First-principles data

1. ZrSeTe (P3m1), sheet, 1 layer: DFT (PBEsol) density of states within about 0.2 eV of the Fermi level 0.272 states/eV per atom
2. (100) α-PbO2-type germanium dioxide surface, 8.8-Å-thick slab: PBE+D3 electron affinity 6.71 eV
3. (11-20) AgSrAs surface (P63/mmc), 8.9-Å-thick slab: DFT (LDA) ionization energy 3.90 eV
4. Mo2WTa3 (Amm2), neutral point defect V_Ta (next to 4 Mo, 8 Ta and 2 W), cell size N_atoms = 24: DFT (r2SCAN) largest shift of a host atom 0.095 Å
5. Ba2SrTi3O9 (P4mm), Cl substituting for O (site 6 of 6), 11.1% Cl: DFT (PBEsol) (remark: doubtful) net spin moment of the cell 0.184 μB, largest spin moment on one atom 0.076 μB
6. Pb4SSe3 (P4/mmm), (110) surface, 15.1 Å film: DFT (PBEsol) mean distance to the nearest neighbour 2.894 Å, distance between the film's outermost nuclei 12.03 Å, shortest distance between two atoms 2.764 Å
7. SnGeSTe (R3m), (11-20) surface, 6.2 Å film: DFT (PBEsol) ionization energy 4.52 eV
8. (11-20) CdBe3S3Se surface (R3m), 9.0-Å-thick slab: DFT (r2SCAN) ionization energy 5.62 eV
9. Fe2CoCu (Pmmm), (110) surface, 8.0 Å film: RPBE work function 4.80 eV
10. (11-20) alpha-calcium digermanide surface, 8.0-Å-thick slab: DFT (PBEsol) electron affinity 3.81 eV
11. CdPbSeTe (R3m): PET-OMat-S (machine-learned potential) formation energy -0.42 eV per atom
12. Ir4ScSr (F-43m): DFT (PBEsol) lattice constant a 7.489 Å